DFT results

Compound & System & Functional & Remark & Segregation energy at the most stable site, relative to a substitutional site in bulk NiSi (negative = favorable segregation) [eV] \\
\hline
substitutional Mn on Ni sites at the (101) twin boundary of MnP-type NiSi & 1 solute atom per 1.01 nm² & r²SCAN & not checked against measurements & -0.04 \\